An H atom (neighbours In at 1.89 Å (which has 4 O), In at 1.98 Å (5 O); nearest O at 2.57 and 2.62 Å) at interstitial H (charge -1; as H on metal; nearest metals In at 1.9 Å, In at 2.0 Å, Ga at 3.2 Å, Ga at 3.3 Å and Ga at 3.4 Å) in amorphous InGaZnO4 (a-InGaZnO4) was studied in r2SCAN (remark: such values missed their lab check, which had only other elements; a learned potential made the glass; usually not the lowest form at this charge; includes a lasting rearrangement of the glass), where its quadrupole coupling C_Q of ²H equals 0.060 MHz and its field-gradient asymmetry η equals 0.17.